Calculated properties

At the r²SCAN level, SnSiGe5C (Cm) shows a highest Γ-point phonon frequency of the simulation cell of 631.7 cm⁻¹ and an excess enthalpy over a mechanical mixture of Cm SnSi6C and Cm SnGe6C of 14.65 meV atom⁻¹.
According to vdW-DF3-opt2, HgBeS2 (P-4m2) (-0.75% strain applied along the [001] axis) has an energy difference ΔE with respect to the unstrained lattice of 0.239 meV atom⁻¹ and an applied uniaxial stress (σ > 0 for tension) of -0.492 GPa.
At the GGA-PBEsol level, Pd2AuAgSr2Si4 (C222) shows an electronic density of states near the Fermi level (within about 0.2 eV) of 0.426 states/eV per atom, a shear modulus (VRH average) of 48.69 GPa, a polycrystalline Young's modulus (Hill) of 125.8 GPa, a ν_VRH of 0.292, a polycrystalline longitudinal sound velocity of 4.817 km s⁻¹ and a polycrystalline shear wave velocity of 2.610 km s⁻¹.
According to GGA-PBEsol, SnRhScMg (F-43m) has a formation energy from the elements of -0.53 eV atom⁻¹.
At the r²SCAN+rVV10 level, Ag2In2SeSTe2 (P1) (remark: doubtful: it includes the strain energy of another functional's geometry) shows a formation energy from the elements of -0.42 eV atom⁻¹.
At the PBEsol+DMFT level, Ti2GaN (R-3m) (at 5 GPa) shows a largest screened d-shell local moment in the paramagnetic phase of 0.092 μ_B, an instantaneous d-shell moment (maximum over sites) of 1.547 μ_B and a quasiparticle mass enhancement factor m*/m_b of 1.183.
At the rVV10 level, Ga2ScLa (Cmmm) shows an electronic density of states near the Fermi level (within about 0.4 eV) of 0.670 states/eV per atom.
According to HSE, Ge4SSeTe2 (R-3m) has a calculated smallest direct gap of 0.524 eV.